Calculated properties

Q: What does HSE06-D3(BJ)//r²SCAN+rVV10 with a CCSD(T) cluster correction give for the etch step (*NH)Si(CH3)3 + H2O(g) → *NH2 + Si(CH3)3(OH)(g) (H2O breaking the last Si-N back bond) on hydroxylated α-cristobalite SiO₂(101) (4.9 OH/nm², single silanols) (in-plane cell area of 1.63 nm²) (remark: not checked against measurements; a better way to the gas may need less)?
A: The desorption energy of the gas-phase product is 0.67 eV.

Task: estimate the r²SCAN on HSE06 geometries result for a vanadium-for-In substitution in bixbyite indium(III) oxide (Ia3̄) (charge 0, spin 1, on the In site with 6 O at a mean 2.19 Å, about C2 symmetry, nucleus: In with 6 O at 2.16 to 2.21 Å, 3.34 Å from the atom with the most spin, mean of 2 alike).
Answer: ¹¹⁵In nuclear quadrupole coupling constant 156 MHz and Voronoi spin population of the atom 0.006 electrons